Computed values

SnAt₂, 2D slab, two layers, parallel, At over Sn
functional: r²SCAN+rVV10
EA: 3.83 eV